DFT results

| compound | symmetry | system | theory | remark | result |
|---|---|---|---|---|---|
| monoclinic Ga<sub>2</sub>Se<sub>3</sub> | - | interstitial S atom | r²SCAN | - | binding energy for single-S insertion -1.32 eV; relaxation volume of one S interstitial 29.8 Å³; change in total magnetic moment of the cell on adding one S atom 0.00 Bohr magnetons |
| NbGeSb | P4/nmm | interstitial S | r²SCAN | - | binding energy for single-S insertion -3.86 eV; relaxation volume of one S interstitial 30.7 Å³; change in total magnetic moment of the cell on adding one S atom 0.00 Bohr magnetons |
| C<sub>3</sub>Ca<sub>4</sub>N<sub>2</sub>Ni<sub>3</sub> | No. 12 | interstitial S atom | r²SCAN | for that concentration alone | binding energy for single-S insertion 2.02 eV |
| NiPdSi2 | P21/m | interstitial S | r²SCAN | with the framework broken | binding energy for single-S insertion -1.94 eV |
| Nb4O5 | P42/nmc | interstitial S | r²SCAN | may include the filling of a band, with the framework broken | binding energy for single-S insertion -1.23 eV |
| AlHf<sub>2</sub>N MAX phase | - | interstitial S atom | r²SCAN | - | binding energy for single-S insertion -0.16 eV; relaxation volume of one S interstitial 14.3 Å³; change in total magnetic moment of the cell on adding one S atom 0.00 Bohr magnetons |
| MnNi4 | I4/m | interstitial S | r²SCAN | with the framework broken | binding energy for single-S insertion -1.46 eV |
| Ge<sub>4</sub>Ti<sub>5</sub> | No. 62 | interstitial S atom | r²SCAN | - | binding energy for single-S insertion -0.89 eV; relaxation volume of one S interstitial 18.0 Å³; change in total magnetic moment of the cell on adding one S atom 0.00 Bohr magnetons |
| Cu<sub>3</sub>Si | No. 194 | interstitial S atom | r²SCAN | with the framework broken | binding energy for single-S insertion -3.13 eV |
| C<sub>4</sub>Ta<sub>2</sub>V<sub>3</sub> | No. 12 | interstitial S atom | r²SCAN | - | binding energy for single-S insertion -1.45 eV; relaxation volume of one S interstitial 16.4 Å³; change in total magnetic moment of the cell on adding one S atom 0.00 Bohr magnetons |
| O<sub>7</sub>Ru<sub>2</sub>Y<sub>2</sub> | No. 227 | interstitial S atom | r²SCAN | - | binding energy for single-S insertion -3.45 eV; relaxation volume of one S interstitial 9.9 Å³; change in total magnetic moment of the cell on adding one S atom 0.00 Bohr magnetons |
| Cd<sub>2</sub>SSe<sub>2</sub>Zn | No. 36 | native S interstitial | r²SCAN+rVV10 | - | binding energy for single-S insertion -1.33 eV; relaxation volume of one S interstitial 21.7 Å³; change in total magnetic moment of the cell on adding one S atom 0.00 Bohr magnetons |
| Ti3P-type GeTa<sub>3</sub> | - | interstitial S atom | r²SCAN | - | binding energy for single-S insertion -0.23 eV; relaxation volume of one S interstitial 13.9 Å³; change in total magnetic moment of the cell on adding one S atom 0.00 Bohr magnetons |
| Nb3SiC | Cmcm | interstitial S | r²SCAN | with one C atom pushed out of its site, with the framework broken | binding energy for single-S insertion -3.18 eV |
| GaNSc<sub>3</sub> | No. 221 | interstitial S atom | r²SCAN | - | binding energy for single-S insertion 0.20 eV; relaxation volume of one S interstitial 16.5 Å³; change in total magnetic moment of the cell on adding one S atom 0.00 Bohr magnetons |
| Zr5Si4 | P41212 | interstitial S | r²SCAN | - | binding energy for single-S insertion 0.11 eV; relaxation volume of one S interstitial 17.5 Å³; change in total magnetic moment of the cell on adding one S atom 0.00 Bohr magnetons |